Simulation summary

| Compound | Case | Method | Remark | Dopant E_seg vs. mid-film position (favorable if negative) [eV per N] |
|---|---|---|---|---|
| freestanding (100)-oriented ZrO2 thin film 6 cation layers thick, cut from the ferroelectric orthorhombic Pca2_1 phase | polar axis c, 1×2 cell, bare, doped with 2 N for O and 1 O vacancy per 51 Å² cell, dopants in the second cation layer | LDA on r2SCAN+rVV10 geometries | the same calculation in r2SCAN+rVV10 missed its lab check; the doped film is only metastable; the doped film is only metastable with the dopants in the middle | -0.246 |
| slab model of the monoclinic HfO2 (-111) surface (P21/c, free-standing, 6 cation layers) | bare, doped with 1 N for O and 1 F for O per 44 Å² cell, dopants in the outermost cation layer | r2SCAN on r2SCAN+rVV10 geometries | the same calculation in r2SCAN+rVV10 missed its lab check | -0.812 |
| a free-standing (100) film of 6 cation layers cut from polar orthorhombic (Pca21) Hf0.5Zr0.5O2 | polar axis c, Hf and Zr in alternate planes, 1×2 cell, bare, doped with 2 N for O and 1 O vacancy per 51 Å² cell, dopants in the outermost cation layer at the face with the lower vacuum level before doping | r2SCAN+rVV10 | this method missed its lab check; the doped film is only metastable; the doped film is only metastable with the dopants in the middle | -0.375 |